Calculations on RbNiVO4 (space group R-3) with r2SCAN+U yield a calculated Eg^dir of 3.12 eV.
With DFT (r2SCAN), we obtain for Gd4ZrO4Se4 (space group C2/m) a distance between the nearest zirconium and oxygen atoms of 2.05 Å, a distance between the nearest gadolinium and oxygen atoms of 2.25 Å, a distance between the nearest zirconium and selenium atoms of 2.72 Å and a distance between the nearest gadolinium and selenium atoms of 3.04 Å.
With DFT (r2SCAN), we obtain for Zr4PtCu (space group Cmmm) a reflectivity (450 nm) of 64 %, a reflectivity (550 nm) of 59 %, a reflectivity (633 nm) of 64 % and a reflectivity (650 nm) of 63 %.
With r2SCAN+U, we obtain for CoGeF6 (space group R-3) a B0 of 36 GPa.
With DFT (r2SCAN), we obtain for PdCuAl3 (space group P3m1) a C11 of 220 GPa, a C12 of 83.3 GPa, a C13 of 64.6 GPa, a C33 of 293 GPa, a C44 of 76.0 GPa and a C14 of 6.2 GPa.
Calculations on LaY2N3 (space group C2/m) with DFT (r2SCAN) yield a 2p orbital population per N atom (occupied states) of 4.1 and an occupied N 2p band centre relative to the VBM of -1.40 eV.
With DFT (r2SCAN), we obtain for La4Mg (space group R-3m) a distance between the nearest lanthanum and magnesium atoms of 3.34 Å.
With hybrid DFT (HSE06), we obtain for BaTm2NiO5 (space group Immm) (remark: 4f levels left out) a calculated energy band gap of 3.69 eV.
With DFT (r2SCAN), we obtain for La3Rh7Cu2 (space group R-3m) an interband ε2 at 0.5 eV of 75, an interband ε2 at 0.75 eV of 70, an interband ε2 at 1 eV of 58, an interband ε2 at 1.25 eV of 49, an interband ε2 at 1.5 eV of 37 and an interband ε2 at 2 eV of 25.
Calculations on Li6Ho(BO3)3 (space group P21/c) with DFT (r2SCAN) yield a m*_DOS (electrons) of 0.70 m_0, an effective density of states for electrons at T = 300 K of 1.5e+19 per cm³, an energy distance from the lowest conduction band to the next of 0.13 eV, a mh of 2.3 m_0, a hole DOS mass mdh of 2.5 m_0 and a NV (300 K) of 9.8e+19 per cm³.
Calculations on C9H10O4 (space group P1) with r2SCAN+rVV10 shifted to the HSE06 gap yield a threshold energy for direct absorption of 1 per micrometer of 4.40 eV, a calculated absorption edge offset above Eg of 0.38 eV, a threshold energy for direct absorption of 10 per micrometer of 4.40 eV, a direct-transition absorption coefficient α(589 nm) of 0.00 per μm and an ideal PCE at 0.5 μm absorber thickness (direct transitions only) of 0.0 %.
With DFT (r2SCAN), we obtain for NiCu7 (space group Fm-3m) a N_3d(EF) of Ni in states/(eV·Ni atom) of 0.52 and a N_3d(EF) of Cu in states/(eV·Cu atom) of 0.099.
Calculations on KSrZnF6 (space group Imma) with DFT (r2SCAN) yield a m*_DOS (electrons) of 18 m_0, an effective density of states for electrons at T = 300 K of 1.9e+21 per cm³, a mh of 3.3 m_0, a hole DOS mass mdh of 4.5 m_0, a NV (300 K) of 2.4e+20 per cm³ and a ΔE to next VB (same spin) of 0.02 eV.
Calculations on Na3Ag5F8 (space group R-3m) with DFT (r2SCAN) yield a m*_DOS (electrons) of 0.51 m_0, an effective density of states for electrons at T = 300 K of 9.2e+18 per cm³, an energy distance from the lowest conduction band to the next of 4.22 eV, a mh of 1.5 m_0, a hole DOS mass mdh of 8.1 m_0 and a NV (300 K) of 5.8e+20 per cm³.
Calculations on LiThPt2Ga2 (space group P-3m1) with DFT (r2SCAN) yield a volume per atom of 18.4 A^3/atom.
With r2SCAN+rVV10 shifted to the HSE06 gap, we obtain for KYHgSe3 (space group Cmcm) a refractive index n along [100] at λ = 589 nm of 2.74, a nb(589 nm) of 2.59 and an index of refraction along c at a wavelength of 589 nm of 2.83.